DFT results

At the r²SCAN-D4/SMD//B3LYP-D4 level, the aqueous cleavage of the P-O bond of PO(OH)2-OPO(OH)2 (a cluster model of phosphosilicate glass) by HF together with H3O⁺ (3 extra explicit H2O, [preassociated etchant] = 1 M, associative mechanism) (remark: this method missed its lab check) shows a free energy of intermediate 1 (adduct) at 25 °C with respect to the separated reactants of 29.9 kJ/mol.